First-principles data

Formula, Symmetry, Method, Spectral width of the hyperbolic regime [eV], Average interband ε₂ between 800 and 2500 nm
La2Pd4AlSn3, No. 115, DFT (r2SCAN), 0.00, 27
RhAgSn4, No. 140, DFT (r2SCAN), 0.00, 46